Simulation summary

PBEsol on rescaled r²SCAN geometries predicts that a free-standing 1.11 nm thick (111) film of iridium in Fm-3m (d = 5 ML, current parallel to [10-1], T = 300 K) (remark: not checked against measurements) has a ballistic Landauer conductance per width of 26.4 G₀/nm, a ballistic conductance per unit cross-sectional area of 1.85 ×10¹⁵ S/m², a conductance per unit cross section relative to bulk in the ballistic limit of 0.905 and a conductivity ratio σ/σ$_{bulk}$ assuming equal, constant relaxation times of 0.738.